Simulation summary

[r2SCAN+rVV10] KTlS3 in Cmc21: m_e* along a = 0.23 m_0, electron effective mass along the c axis = 0.54 m_0, electron effective mass along b = 0.81 m_0